Computed values

At the DFT (PBEsol) level, the (001) surface of Nb2W [I4/mmm] (19.4 Å film) shows a surface energy of 2.80 J/m².
According to MACE-MPA-0 (machine-learned potential), CaRuGa₂ [Pnma] has a shear modulus (Hill average) of 31.75 GPa, a Young's modulus (Hill average) of 84.47 GPa, a Poisson's ratio (Hill average) of 0.330, a longitudinal speed of sound in a polycrystal of 4.549 km/s, a transverse speed of sound in a polycrystal of 2.292 km/s and an elastic Debye temperature of 285.4 K.
According to PBEsol+D3, KInCl₃ [R3] (remark: doubtful: it includes the strain energy of another functional's geometry) has a formation energy of -1.53 eV per atom.
According to DFT (PBEsol), a neutral As-on-Ni antisite (10-fold site) in TiNi5As [P4/mmm] (28-atom cell, from the pure elements) has a formation energy of 1.42 eV.
According to DFT (PBEsol), CaPtGe [P2₁3] has a formation energy of -0.83 eV per atom.
According to DFT (PBEsol), Mg₂ScCu(100) [I4/mmm] (8.9 Å slab) has a density of states within about 0.2 eV of the Fermi level of 0.795 states/eV per atom.
According to HSE06 hybrid DFT, a neutral native indium interstitial (Inᵢ) in Ag₆InSb [P4/mmm] (supercell size: 32 atoms) has a density of states within about 0.4 eV of the Fermi level of 0.236 states/eV per atom.
At the optB88-vdW level, Co substituting for Cu in L10 AuCu [P4/mmm] (1 in 16) shows a density of states within about 0.4 eV of the Fermi level of 0.375 states/eV per atom, a net spin moment of the cell of 1.469 μB and a largest spin moment on one atom of 1.534 μB.